Within MACE-MPA-0 (machine-learned potential), the Al$_{Si}$ defect in A15 trichromium silicide (site fraction 1/8) is found to have a substitution energy E$_{sub}$ of 1.1 eV.
Within SevenNet-l3i5 (machine-learned potential), Hg substituting for Cu in CaCuP (P63/mmc) (1 in 8) is found to have a substitution energy E$_{sub}$ of 1.2 eV.
Within PET-OMAD-S+D3(BJ) (machine-learned potential), the In$_{Hg}$ defect (next to 3 Se and 1 Te) in Hg$_{2}$SeTe (R3m) (site fraction 1/14) is found to have a substitution energy E$_{sub}$ of -0.6 eV.
Sb substituting for Si (site 6 of 9) in GeSi3 (Cm) (1 in 18) was studied in r2SCAN meta-GGA (remark: doubtful: it includes the strain energy of another functional's geometry), where its substitution energy E$_{sub}$ equals 1.1 eV.
Within PET-OMat-S (machine-learned potential), the Te$_{S}$ defect in a sheet of indium(II) sulfide (InS) (site fraction 1/18) is found to have a substitution energy E$_{sub}$ of 0.5 eV.
The Si$_{Al}$ defect in AlIn$_{3}$P$_{4}$ (P$\bar{4}$3m) (site fraction 1/4) was studied in AM05 (remark: doubtful: it includes the strain energy of another functional's geometry), where its substitution energy E$_{sub}$ equals 1.8 eV.
Within r2SCAN meta-GGA, the Hf$_{Zr}$ defect in zirconium trialuminide (ZrAl$_{3}$) (C2/m) (site fraction 1/8) is found to have a substitution energy E$_{sub}$ of 0.4 eV.
The Bi$_{Ge}$ defect in GeSi$_{5}$ (C2/m) (site fraction 1/6) was studied in optB86b-vdW (remark: doubtful: it includes the strain energy of another functional's geometry), where its substitution energy E$_{sub}$ equals 1.5 eV.
The Ge$_{As}$ defect (site 2 of 3) in In$_{3}$Ga$_{2}$AlAs$_{6}$ (P$\bar{4}$m2) (site fraction 1/12) was studied in r2SCAN meta-GGA (remark: doubtful: it includes the strain energy of another functional's geometry), where its substitution energy E$_{sub}$ equals 1.4 eV.
The P$_{S}$ defect (site 2 of 4) in BeZn$_{3}$S$_{4}$ (P3m1) (site fraction 1/16) was studied in r2SCAN meta-GGA, where its substitution energy E$_{sub}$ equals 3.0 eV.
The As$_{Se}$ defect (site 2 of 2) in Ga$_{2}$SeS (P3m1) (site fraction 1/8) was studied in DFT-LDA (remark: doubtful: it includes the strain energy of another functional's geometry), where its substitution energy E$_{sub}$ equals 1.5 eV.
Within SevenNet-l3i5+D3(BJ) (machine-learned potential), the Zn$_{Al}$ defect in scandium orthoaluminate (ScAlO$_{3}$) (R32) (site fraction 1/8) is found to have a substitution energy E$_{sub}$ of 4.6 eV.